First-principles data

- originally bare (1-102) face of alpha-Al₂O₃ with 4.1 oxygen atoms removed per square nanometer and 2 F put in place of each, surface area of 1.22 nm² per cell: r2SCAN+rVV10 (remark: a rebuilt layer, which a real surface needn't reach) HOMO level of the slab's upper half relative to vacuum -8.32 eV, lowest unoccupied eigenvalue of the upper half of the slab, aligned to the vacuum level -2.83 eV
- NbN (P-6m2, No. 187), Ag dissolved, rich limits from the elemental reference phases or the onset of spontaneous vacancy formation, neglecting secondary compound phases: RPBE on r2SCAN geometries (remark: the same calculation in r2SCAN missed its lab check) Q (V_Nb mechanism, equilibrium, Nb-rich, from the most stable site) 5.19 eV, activation energy for Nb-vacancy-mediated diffusion at equilibrium under N-rich conditions, referenced to the most stable site 3.28 eV
- 4H-SiC (P63mc), Cl on C's site next to Ti on Si's site, 4H polytype, charge +2, spin 1/2, on the quasi-cubic site of C and the quasi-cubic site of Si, about Cs symmetry, nucleus: Si with 3 C at 1.82 to 1.83 Å and 1 Cl at 2.28 Å, 3.9 Å from the atom with the most spin, mean of 2 alike: DFT-HSE06 (remark: the isotropic part lacks core polarization) eigenvalue of A(²⁹Si) closest to zero -6.16 MHz, ²⁹Si A-tensor principal component of second-largest magnitude -6.28 MHz, largest-magnitude principal value of the ²⁹Si hyperfine tensor -8.89 MHz
- O vacancy near the SiO₂ interface on the polar faces of 4H-SiC (model 3), 0.8 Å from interface 1 on the amorphous SiO₂ side, Si-face (0001) 4H-SiC/SiO₂ interface: DFT-r2SCAN (remark: one site in one model; one charge is only metastable; the same calculation in HSE06 missed its lab check) ε(+2/0) − E_VBM, 4H-SiC -0.62 eV, ε(+1/0) − E_VBM, 4H-SiC -1.39 eV
- the reaction Ru(acac)3* → Ru(CH3C(O)CHC(CH2)O)(acac)2* + H* on Ru(10-15) precovered with 5.9 Si per nm², 1.69 nm² cell, acac: acetylacetonate: rev-vdW-DF2 (remark: this method missed its lab check on clean surfaces' barriers; it binds differently on the clean surface) transition-state destabilisation relative to the clean surface, both energies referenced to the gas (positive = less stable) 3.62 eV
- H₂(ads) → 2 H(ads) on the Ir(211) surface with a preadsorbed MeCp coverage of 2.2 nm⁻², in-plane cell area 1.82 nm²: harmonic transition-state theory on RPBE//rev-vdW-DF2 (remark: it may split as it lands; the barrier may be too high, as the path starts above the reactants' lowest state; the saddle is mainly another motion than the bond's breaking) log10 kf(200 °C) in s⁻¹ 2.7, log10 kf(300 °C) in s⁻¹ 4.3, log10 kf(400 °C) in s⁻¹ 5.4
- a free-standing (110) film of 10 cation layers cut from rock salt (Fm-3m) ZnO, 2×2 cell, with 5 H2O taken up on each face per 51 Å² cell: one-shot HSE06 on r2SCAN+rVV10 orbitals and geometries (remark: not checked against measurements; some molecules are loosely bound and turn easily; sensitive to the arrangement of H; the k-mesh can miss a band edge) energy from the valence band maximum to the vacuum level (average of both surfaces) 6.34 eV, χ (mean of both faces) 3.15 eV, calculated Eg (counting any surface states) 3.20 eV
- SiH₃Cl* → SiH₂Cl* + H* on Mo₃Si(110), Si-terminated, 3.7 PF₃ nm⁻² precoverage, in-plane cell area 1.35 nm²: harmonic transition-state theory on rev-vdW-DF2 (remark: this method missed its lab check on clean surfaces' barriers; the layer rearranges into a higher form than its reference, and a lower one may exist) log10 kf(200 °C) in s⁻¹ 11.1, log10 kf(300 °C) in s⁻¹ 11.5, log10 kf(400 °C) in s⁻¹ 11.8, log10 of the reverse rate coefficient in s⁻¹ per surface site at 300 °C, for unit coverages of the reacting species 9.6, log₁₀ of the reaction probability per gas-surface collision at 300 °C, without blocking by the layer 0.0
- (NH₂ + H)/AlN(10-10) (one Al-NH₂ bond per top Al, one N-H bond per top N), surface N atom (bonded to 2 H and Al, and to W of the adsorbate; donating an H bond to N; 0.2 Å above the adsorbate-free surface's top heavy atom) beside reacted WF6 (split into F5H2NW (with NH2 from the slab, on N) and F (on Al)), coverage = 1.08/nm2: r2SCAN+rVV10 (remark: other products may be lower) shortest N–H bond length 1.02 Å, largest bond length d(N–H) 1.04 Å, r(N-Al) 1.92 Å, N(surface)-W(adsorbate) bond distance 2.26 Å, H···N hydrogen-bond length (as donor) 2.04 Å
- β-Si₃N₄(0001) functionalized with NH₂ at 6.0/nm² and NH at 6.0/nm², gain peak (mostly the N-H stretch of hydrogen-bonded NH2 bonded to Si; the lower in wavenumber of 2 such) in the infrared difference spectrum (after less before, reacting groups only, field normal to the surface, 20 cm-1 line width) of the step N-HfCl(NH2)2* + NH3 → N-Hf(NH2)3* + HCl (earlier: HfCl4 binds at N-H and loses Cl as HCl, then NH3 replaces the grafted group's Cl with NH2, releasing HCl (twice)), in-plane cell area of 1.5 nm²: r2SCAN+rVV10 (remark: such values missed their lab check in r2SCAN+rVV10; the product may have lower forms) harmonic frequency 3232 cm-1
- the reaction SiH2Cl2* → SiH2Cl* + Cl* on Si-terminated MnP-type RhSi(011) (axes b < a < c) precovered with 4.4 PF3 per nm², 1.58 nm² cell: r2SCAN+rVV10//rev-vdW-DF2 (remark: the same calculation in rev-vdW-DF2 missed its lab check on clean surfaces' barriers) barrier height from the adsorbed reactant to the transition state 1.37 eV, reverse barrier height, Eb,rev, from products at infinite separation on the surface 2.05 eV, saddle-point energy with respect to the gaseous reactant 1.02 eV
- InAl7N8 (Cm), interstitial Zn, an ordered alloy, with chemical potentials relative to the elements of -0.03 eV for Zn: r2SCAN with HSE06 band edges (remark: a lower state may be missing; not checked against measurements) formation energy E_f of the defect with charge -1 for a Fermi level at the top of the valence band 12.06 eV, formation energy E_f of the defect with charge -2 for a Fermi level at the top of the valence band 16.91 eV
- glassy Ga₂O₃, Ga atom (bonded to 5 O; 2.94 Å from the defect) at interstitial H (charge -1; as a hydroxyl; nearest metals Ga at 2.4 Å, Ga at 2.6 Å, Ga at 2.8 Å, Ga at 2.8 Å and Ga at 2.9 Å): LAK on r2SCAN geometries (remark: such values missed their lab check; a learned potential made the glass; metals trap two of the electrons) gallium-71 quadrupolar coupling C_Q 19.9 MHz
- a-InGaO (In:Ga = 1:2), In atom (neighbours O at 2.04, 2.04, 2.07 and 2.17 Å; nearest metal Ga at 3.10 Å; 4.2 Å from the defect) at an O vacancy holding one H (charge 0; as H on metal; the missing O was bonded to 1 In and 2 Ga; nearest metals Ga at 1.8 Å, In at 2.2 Å, Ga at 2.3 Å, Ga at 3.3 Å and Ga at 3.7 Å): DFT-r2SCAN (remark: not checked against measurements; a learned potential made the glass; this method's Ga and In couplings were 30 to 70% too small in two measured radicals; the isotropic part lacks core polarization; this form is never the stable one in HSE06) isotropic ¹¹⁵In HFCC 66.3 MHz, principal ¹¹⁵In hyperfine coupling constant of least magnitude 65.2 MHz, second-strongest principal hyperfine coupling to the indium-115 nucleus 65.2 MHz, strongest principal hyperfine coupling to the indium-115 nucleus 68.6 MHz
- first transition state in the aqueous cleavage of the Si-N bond of SiH(OH)2-NHSiH3 (a cluster model of silicon nitride) by two HF, 3 further explicit waters, etchant at 1 mol/L, its parts already together, associative path; at this point: Si-F forms: ωB97M-V/SMD//B3LYP-D4 Wiberg bond order between the central Si and the leaving N 0.54, intrinsic atomic orbital partial charge on the central silicon atom 1.62 e, q_IAO(leaving N) -0.96 e, WBI(Si–F, forming) 0.12
- rutile GeO2 (P42/mnm), Al on Ge's site next to Al on Ge's site, in its lowest form at each charge: DD-r2SCAN (remark: the supercell may bias an open shell's anisotropy; not checked against measurements) ∂E^f/∂ε_biax, (001) plane, tensile ε > 0, q = -1, EF = VBM -16 meV/%, linear coefficient of E_f(ε) for uniaxial stress in the [100] direction, ε > 0 in tension, charge state -1, εF at the VBM -4 meV/%
- gas-phase ligand exchange ScCp2Cl + AlH3 → ScHCpCl + AlH2Cp: PBE0-D3(BJ)//ωB97X-D3(BJ) (remark: not checked against measurements) molar reaction enthalpy ΔrH at T = 298 K 129.3 kJ mol⁻¹
- (2×1)-reconstructed Ge(100) surface with each dimer atom capped by a single H, band of the symmetric Hf-N stretch of N bonded to two C and Hf (mixed with the rock of CH3 bonded to N; symmetric N-C stretch of CH3 bonded to N; one mode per cell) at the reacting site after the step Ge-H* + Hf(NMe2)4 → Ge-Hf(NMe2)3* + HNMe2, in-plane cell area of 1.3 nm²: DFT-PBEsol (remark: the product may have lower forms) harmonic frequency 524 cm-1
- a-InZnO (In:Zn = 1:5), Zn atom (bonded to 5 O; to 4 O without the defect; 2.73 Å from the defect) at interstitial H (charge +1; as a hydroxyl; nearest metals Zn at 2.4 Å, Zn at 2.5 Å, Zn at 2.5 Å, Zn at 2.6 Å and Zn at 2.6 Å): LAK on r2SCAN geometries (remark: such values missed their lab check; a learned potential made the glass; includes a lasting rearrangement of the glass) ⁶⁷Zn NQCC (C_Q) 16.3 MHz
- monoclinic ZrO2 (P21/c), Cl on O's site next to a vacancy of O, charge 0, spin 1/2, on the O site with 3 Zr at a mean 2.09 Å and the O site with 3 Zr at a mean 2.09 Å, about C1 symmetry, nucleus: O with 4 Zr at 2.11 to 2.29 Å, 2.11 Å from the atom with the most spin: PBEsol on HSE06 geometries ¹⁷O isotropic hyperfine coupling constant 1.71 MHz, anisotropic ¹⁷O hyperfine coupling constant b (A∥ = a + 2b) -6.07 MHz, ¹⁷O CQ -0.33 MHz, spin density integrated over the atom's Voronoi cell 0.069 electrons
- C (Fd-3m), Al on C's site next to Mg on C's site, in its lowest form at each charge: DFT-r2SCAN V_rel (q = -1, EF = VBM) 16.9 Å³, V_rel (q = -1, EF = CBM) 16.1 Å³, ∂E^f/∂ε_biax, (001) plane, tensile ε > 0, q = -1, EF = VBM -848 meV/%, dE_f/dε for uniaxial stress ∥ [110] (ε > 0 in tension, q = -1, EF = E_VBM, min. over orientations) -578 meV/%, strain coefficient of the formation energy (tension positive) for uniaxial loading along [110] with free lateral relaxation, most positive over orientations, charge -1, Fermi level at EV -259 meV/%
- bare GaN(10-10) surface, Cl atom (bonded to Ga of the surface) of reacted HCl (split into Cl (on Ga) and H (on N)), coverage = 1.01/nm2: r2SCAN on r2SCAN+rVV10 geometries (remark: other products may be lower) ground-state partial charge on Cl from Bader analysis -0.63 e, QTAIM charge of Cl in the presence of the core hole, including the hole's charge 0.10 e, screening electrons gained by the adsorbate with the core hole (Bader count, which overstates charge transfer) 0.27
- OH-terminated α-cristobalite SiO₂(101) with 4.9 single Si-OH groups per nm², loss peak (mostly the O-H stretch of OH bonded to Al; the lower in wavenumber of 2 such) in the infrared difference spectrum (after less before, reacting groups only, field normal to the surface, 20 cm-1 line width) of the step Al-O-H* + HfCl4 → Al-O-HfCl3* + HCl (earlier: AlMe3 monomer binds at O-H and loses Me as CH4, then H2O replaces the grafted group's Me with OH, releasing CH4 (twice)), in-plane cell area of 1.6 nm²: r2SCAN+rVV10 (remark: not checked against measurements; the product may have lower forms) IR intensity loss per cell (equivalent single line of the same peak height) 7.9 km/mol
- InN (10-10) surface, otherwise clean, reaction CH3* + H* → CH4(g) (recombinative desorption) at two top atoms that face each other across a trough (In-CH3 and N-H), A = 1.61 nm² per surface cell: rev-vdW-DF2//r2SCAN+rVV10 (remark: not checked against measurements) energy of reaction to the separated products 1.07 eV, energy of reaction to the adsorbed products (desorption not included) 0.89 eV, energy of desorption of the gaseous product 0.18 eV